{"formula": "MgZnSc4O8", "sg": "F-43m", "xc": "SevenNet-l3i5 (machine-learned potential)", "longitudinal speed of sound in a polycrystal [km/s]": 7.745, "transverse speed of sound in a polycrystal [km/s]": 4.192, "elastic Debye temperature [K]": 604.6}